rev-vdW-DF2 gives BH3(ads) on clean Rh(111) (molecular adsorption, coverage 1.01 nm⁻²) a shortest bond length between an B atom of the adsorbate and an Rh atom of the surface of 2.11 angstrom.
rev-vdW-DF2 predicts that atomic B on the mixed Al/Rh-terminated RhAl(110) surface has a closest B(ads)–Rh(surf) contact of 1.93 angstrom and a closest B(ads)–Al(surf) contact of 2.49 angstrom.